DFT results

Task: estimate the DFT (PBEsol) result for the (001) surface of Ta (Im-3m) (16.6 Å film).
Answer: density of electronic states g(E) within roughly 0.2 eV on either side of the Fermi level 1.143 states/eV per atom

Task: estimate the DFT (PBEsol) result for the (001) surface of ReCoSi2 (P21) (9.3 Å film).
Answer: density of electronic states g(E) within roughly 0.2 eV on either side of the Fermi level 0.760 states/eV per atom

Q: What does DFT (PBEsol) give for a (11-20) slab of hexagonal TiCuSb (titanium copper antimonide) (P63/mmc) (9.0 Å film)?
A: The density of electronic states g(E) within roughly 0.2 eV on either side of the Fermi level is 1.073 states/eV per atom.

Q: What does DFT (PBEsol) give for a (100) slab of tetragonal CoNi2Si6 (cobalt nickel silicide) (I4/mmm) (7.6 Å film)?
A: The density of electronic states g(E) within roughly 0.2 eV on either side of the Fermi level is 0.283 states/eV per atom.

Q: What does rev-vdW-DF2 give for a two-dimensional crystal of monoclinic ordered Hf0.25Zr0.5Ti0.25Se2 (P2/m) (2 layers)?
A: The density of electronic states g(E) within roughly 0.2 eV on either side of the Fermi level is 0.123 states/eV per atom.

Q: What does DFT (PBE) give for a (010) slab of orthorhombic Ta3CN2 (Imm2) (13.5 Å film)?
A: The density of electronic states g(E) within roughly 0.2 eV on either side of the Fermi level is 0.362 states/eV per atom.

Q: What does r2SCAN meta-GGA give for a (110) slab of gamma-titanium aluminide (4.0 Å film)?
A: The density of electronic states g(E) within roughly 0.2 eV on either side of the Fermi level is 1.998 states/eV per atom.

Task: estimate the DFT (PBE) result for a (110) slab of L21 LuCu2In (9.3 Å film).
Answer: density of electronic states g(E) within roughly 0.2 eV on either side of the Fermi level 0.528 states/eV per atom

Task: estimate the DFT-LDA result for a (110) slab of fcc scandium dihydride (8.4 Å film).
Answer: density of electronic states g(E) within roughly 0.2 eV on either side of the Fermi level 0.297 states/eV per atom

Task: estimate the AM05 result for a (101) slab of tetragonal PtGe4 (platinum germanide) (P4/nbm) (7.6 Å film).
Answer: density of electronic states g(E) within roughly 0.2 eV on either side of the Fermi level 0.299 states/eV per atom

Q: What does RPBE give for a (110) slab of rutile iridium oxide (9.6 Å film)?
A: The density of electronic states g(E) within roughly 0.2 eV on either side of the Fermi level is 0.704 states/eV per atom.

Q: What does DFT (PBEsol) give for a (010) slab of orthorhombic WPSb (Cmc21) (18.1 Å film) (remark: doubtful)?
A: The density of electronic states g(E) within roughly 0.2 eV on either side of the Fermi level is 0.345 states/eV per atom.

Task: estimate the vdW-DF-cx result for a (100) slab of vanadium dioxide(R) (6.9 Å film).
Answer: density of electronic states g(E) within roughly 0.2 eV on either side of the Fermi level 0.414 states/eV per atom, near-EF spin polarization 91.26 % and maximum local spin moment 1.459 μB

Task: estimate the PBE+D3(BJ) result for a two-dimensional crystal of monoclinic Mg3CuCl8 (magnesium copper chloride) (P2/m) (2 layers).
Answer: density of electronic states g(E) within roughly 0.2 eV on either side of the Fermi level 0.421 states/eV per atom, near-EF spin polarization -99.70 % and maximum local spin moment 0.528 μB

Q: What does DFT (PBE) give for a (001) slab of orthorhombic platinum silicide (14.8 Å film)?
A: The density of electronic states g(E) within roughly 0.2 eV on either side of the Fermi level is 0.347 states/eV per atom.

Task: estimate the DFT (PBEsol) result for a (111) slab of cubic CaCd3 intermetallic (Pm-3m) (7.9 Å film).
Answer: density of electronic states g(E) within roughly 0.2 eV on either side of the Fermi level 0.540 states/eV per atom

Q: What does DFT-LDA give for a sheet of Mo4SSeTe6 (Pm) (2 layers)?
A: The density of electronic states g(E) within roughly 0.2 eV on either side of the Fermi level is 0.325 states/eV per atom.

Task: estimate the WC result for a (111) slab of AuCu3-type ScPd3 (4.6 Å film).
Answer: density of electronic states g(E) within roughly 0.2 eV on either side of the Fermi level 0.606 states/eV per atom

Q: What does DFT (PBEsol) give for a (11-20)-oriented slab of TaB2 (tantalum diboride) (about 9 Å thick, with Nb for the outermost Ta)?
A: The density of electronic states g(E) within roughly 0.2 eV on either side of the Fermi level is 0.303 states/eV per atom.

Task: estimate the DFT (PBEsol) result for the (111) surface of L12 TaCo3 (Pm-3m) (10.4 Å film).
Answer: density of electronic states g(E) within roughly 0.2 eV on either side of the Fermi level 1.406 states/eV per atom

Q: What does DFT (PBEsol) give for a (010) slab of orthorhombic TiVSi2 (titanium vanadium silicide) (Cmmm) (8.4 Å film)?
A: The density of electronic states g(E) within roughly 0.2 eV on either side of the Fermi level is 0.792 states/eV per atom.

Task: estimate the DFT (PBEsol) result for rhombohedral ordered In0.5Al0.5P0.5Sb0.5 (R3m).
Answer: density of electronic states g(E) within roughly 0.2 eV on either side of the Fermi level 0.079 states/eV per atom

Q: What does DFT-LDA give for a (110) slab of cubic TiCo2Mn intermetallic (Fm-3m) (6.0 Å film)?
A: The density of electronic states g(E) within roughly 0.2 eV on either side of the Fermi level is 0.973 states/eV per atom and the maximum local spin moment is 2.989 μB.

Q: What does DFT (PBE) give for a (11-20) slab of trigonal PtCuAl3 intermetallic (P3m1) (8.4 Å film)?
A: The density of electronic states g(E) within roughly 0.2 eV on either side of the Fermi level is 0.289 states/eV per atom.